First-principles data

LiBi2NbO6 [R3, #146], R3 ordered phase, 50% dissimilar pairs by PET-MAD-S 1.6 (machine-learned potential) => relative energy taking the R3 atomic ordering with 71% unlike-species pairs as zero 17.65 meV atom⁻¹